Computed values

When gaseous AlMe(iPr) (name: isopropyl(methyl)aluminium) is calculated with ωB97M-V//ωB97X-D3(BJ) (remark: not checked against measurements), the vertical ionization potential is 6.68 eV, the electron affinity (vertical) is 0.70 eV, the adiabatic EA is 1.02 eV and the first VDE of the corresponding monoanion is 1.22 eV.
We ran HSE06 at r2SCAN's lattice on the complex formed by a substitutional C impurity and a substitutional Te impurity in c-Si (charge +1, C3v symmetry, local vibrational mode: the only one, 2-fold degenerate) and found that its harmonic frequency calculated in the 64-atom host supercell with one k-point is 725 cm^-1.